Calculated properties

When BaZrZn$_{4}$ (P6/mmm, No. 191) is calculated with DFT (r2SCAN), the Zr quadrupolar coupling magnitude is 4.02 MHz, the maximum zirconium nuclear quadrupole resonance (NQR) frequency is 1.21 MHz, the EFG V$_{zz}$ (Zn) is 6.06 ×10²¹ V/m², the EFG asymmetry (Zn) is 0.00, the Zn quadrupolar coupling magnitude is 17.9 MHz and the maximum zinc nuclear quadrupole resonance (NQR) frequency is 5.36 MHz.
When K$_{4}$SnCl$_{6}$ (R$\bar{3}$c, No. 167) is calculated with r2SCAN+rVV10, the computed minimum vertical band gap in the presence of SOC is 3.79 eV.